Simulation summary

GaIn3Co2Y4 (Cm) by GGA-PBEsol → average distance from Ga to its 3 nearest neighbors 2.749 Å, average distance from In to its 3 nearest neighbors 2.754 Å